Computed values

Task: estimate the HSE12s result for a (11$\bar{2}$0) slab of BaZrP$_2$ (R$\bar{3}$m, rhombohedral) (t$_{film}$ = 3.9 Å) (remark: doubtful: this k-mesh is coarse for a metal).
Answer: ionization energy 4.2 eV

Q: What does DFT-HSE06 give for a (100) slab of MgZn$_2$WN$_4$ (I$\bar{4}$2m, tetragonal) (t$_{film}$ = 9.4 Å)?
A: The ionization energy is 6.4 eV.

Task: estimate the MS0 result for a (110) slab of NaLi$_2$Sb (Fm$\bar{3}$m, cubic) (t$_{film}$ = 7.2 Å).
Answer: ionization energy 4.0 eV

Q: What does DFT-HSE06 give for a (11$\bar{2}$0) slab of Al$_2$B$_2$P$_3$As (P3m1, trigonal) (t$_{film}$ = 5.3 Å)?
A: The ionization energy is 5.3 eV.

Task: estimate the DFT-PBEsol result for a (010) slab of Cs$_2$Cd$_2$OSe$_2$ (C2/m, monoclinic) (t$_{film}$ = 4.3 Å).
Answer: ionization energy 3.1 eV

Q: What does HSE12 give for a (010) slab of Ba$_2$Y$_2$O$_5$ (C2/m, monoclinic) (t$_{film}$ = 8.5 Å)?
A: The ionization energy is 4.5 eV.

Q: What does DFT-r2SCAN give for a (110) slab of Ag$_2$HgGeS$_2$Se$_2$ (Fmm2, orthorhombic) (t$_{film}$ = 14.4 Å)?
A: The ionization energy is 6.1 eV.

Task: estimate the DFT-PBEsol result for a (010) slab of Tl$_3$SeF (P2$_1$/m, monoclinic) (t$_{film}$ = 8.4 Å).
Answer: ionization energy 4.4 eV